Simulation summary

1. gas-phase dissociative ionization e⁻ + ZnEt(SMe) → ZnEt + SMe⁺ (rearranged) + 2 e⁻: ωB97M-V//ωB97X-D3(BJ) (remark: not checked against measurements) thermochemical reaction threshold ΔE(0 K) 11.19 eV
2. gas-phase dissociative electron attachment e⁻ + As(NHMe)3 → As(NHMe)2⁻ + NHMe: B2GP-PLYP-D3(BJ)//ωB97X-D3(BJ) (remark: not checked against measurements) thermochemical reaction threshold ΔE(0 K) 1.99 eV
3. the gas-phase dissociative ionization e⁻ + Ir(CO)(PMe3) → Ir(CO) + PMe3⁺ + 2 e⁻: CCSD(T)//ωB97X-D3(BJ) (remark: not checked against measurements) thermochemical reaction threshold ΔE(0 K) 10.19 eV
4. gas-phase ion-pair formation e⁻ + NiMe2(tmeda) → NiMe(tmeda)⁺ + CH3⁻ + e⁻, tmeda: tetramethylethylenediamine: ωB97M-V//ωB97X-D3(BJ) (remark: not checked against measurements) thermochemical reaction threshold ΔE(0 K) 7.21 eV